| compound | space group | system | theory | volume [Å³ per atom] |
|---|---|---|---|---|
| C2 Hf1 Ta2 | C2/m | - | PBEsol | 13.5 |
| Ag1 As1 Sc2 Se2 | I4̄m2 | +3% uniaxial deformation along [100] | revTPSS | 27.6 |